Calculated properties

PET-OMAD-S (machine-learned potential) gives Li3As [No. 221] a speed of sound (longitudinal, polycrystalline) of 4.657 km/s, a polycrystalline transverse sound velocity of 2.115 km/s and a Debye temperature (elastic) of 289.9 K.

DFT (LDA) predicts that zinc-blende SiGe [F-43m] has a speed of sound (longitudinal, polycrystalline) of 6.455 km/s, a polycrystalline transverse sound velocity of 3.923 km/s and a Debye temperature (elastic) of 470.9 K.